Computed values

A (100) slab of tetragonal Cu3Se2 (space group No. 113) (t_film = 6.2 Å) was studied in PBEsol, where its work function equals 5.39 eV.
A (100) slab of orthorhombic AlAs4Ga4P (space group No. 44) (t_film = 6.0 Å) was studied in r2SCAN, where its mean distance to the nearest neighbour equals 2.402 Å, its distance between the film's outermost nuclei equals 4.500 Å and its shortest distance between two atoms equals 2.323 Å.
Within PBEsol, the (001) surface of HfMo2Si6 (space group C222) (13.0 Å film) is found to have a work function of 4.31 eV.
The (010) surface of RuAl2N3 (space group Pmmn) (4.2 Å film) was studied in LDA (remark: doubtful: it includes the strain energy of another functional's geometry), where its surface energy equals 1.61 J/m².
Within HSE06@PBE, a (010) slab of monoclinic B4N3P (space group No. 8) (t_film = 4.1 Å) is found to have a theoretical smallest direct gap of 2.852 eV.
A (010) slab of orthorhombic AuPdSn8 (space group No. 21) (t_film = 11.7 Å) was studied in PBE, where its work function equals 4.01 eV.
Within PBEsol, monoclinic Ge3MoSi3W2 (space group No. 8) is found to have a theoretical band gap of 0.00 eV.
Y4P2S3 (space group P-6m2) was studied in PBEsol, where its formation energy equals -1.64 eV per atom.
Within MACE-MPA-0 (machine-learned potential), Hf3SiO8 (space group R-3) (remark: doubtful) is found to have a volume of 10.4 Å³ per atom.
Within r2SCAN, O incorporated on the N sublattice (ON) in Li3N-type sodium nitride (25% O-doped) is found to have a density of states within about 0.4 eV of the Fermi level of 0.118 states/eV per atom.
I substituting for Te (site 3 of 3) in a sheet of Hf2Te3S3 (under +1% of biaxial strain in its plane, 1 in 12) was studied in r2SCAN (remark: doubtful: it includes the strain energy of another functional's geometry), where its substitution energy equals -0.01 eV.
A (11-20) slab of sudburyite (palladium antimonide) (space group No. 194) (t_film = 8.1 Å) was studied in AM05, where its density of states within about 0.2 eV of the Fermi level equals 0.481 states/eV per atom.